First-principles data

Task: estimate the HSE06 result for thallium magnesium nickel fluoride (Tl₃Mg₂NiF₉) (P3̄m1).
Answer: calculated electronic band gap 4.88 eV

Task: estimate the HSE06 result for rubidium neptunium tantalum oxide (Rb₂NpTa₃O₁₂) (R3̄m).
Answer: calculated electronic band gap 2.52 eV

Task: estimate the r2SCAN result for iridium platinum germanide (IrPtGe₂) (Pmn2₁).
Answer: calculated electronic band gap 0.00 eV

Q: What does r2SCAN give for manganese gallium germanide (Mn₂GaGe) (I4mm)?
A: The calculated electronic band gap is 0.00 eV.

Task: estimate the HSE06 result for KCaNb₂O₆F (Imma).
Answer: calculated electronic band gap 4.41 eV

Q: What does HSE06 give for SrNb4O6 (P4/mmm)?
A: The calculated electronic band gap is 0.00 eV.

Q: What does HSE06 give for Ba₂SrGe₁₂O₂₇ (C2)?
A: The calculated electronic band gap is 5.20 eV.

Task: estimate the HSE06 result for FrAgGeO₃ (C2/m).
Answer: calculated electronic band gap 3.10 eV